| compound | symmetry | method | lowest optical phonon at the zone centre (negative if imaginary) [cm⁻¹] | onset of strong absorption (10 per μm) [eV] | reflectance at 589 nm [%] | refractive index at 589 nm | extinction coefficient at 589 nm | refractive index at 193 nm |
|---|---|---|---|---|---|---|---|---|
| Pb4CdS3Se2 | I4/mmm | DFT (PBEsol) | -71.34 | 1.425 | 50.18 | 5.236 | 1.775 | 1.104 |